First-principles data

Q: What does r2SCAN give for monoclinic Lu1 O6 Os1 Pb2 (P2_1/c, monoclinic)?
A: The net moment is 0.00 μB/atom.

Q: What does r2SCAN give for RbHgF4 (I41/a)?
A: The net moment is 0.00 μB/atom.